DFT results

crystal & system & theory & remark & result \\
\hline
amorphous In-Ga mixed oxide with a molar In-to-Ga ratio of 2:1 & Ga atom (bonded to 4 O; 3.97 Å from the defect) at an O vacancy holding one H (charge -1; as H on metal; the missing O was bonded to 4 In; nearest metals In at 2.0 Å, In at 2.2 Å, In at 2.4 Å, In at 2.6 Å and Ga at 3.4 Å) & r²SCAN & not checked against measurements; a learned potential made the glass; it may ionize in a larger cell; metals trap two of the electrons, and in HSE06 such forms are almost never as stable as charge +1; includes a lasting rearrangement of the glass; without the cell's charged background, about 0.2 eV higher per unit of positive charge; with the core hole its sign may differ & Ga 1s BE shift (initial state only) vs. mean Ga BE of the defect-free film -0.04 eV; Ga 1s BE shift (initial state only, same atom, defective minus pristine) 0.46 eV \\
gaseous Ta(CH3)2Cl2F & - & ωB97X-D3(BJ) & - & dipole moment μ 1.54 D \\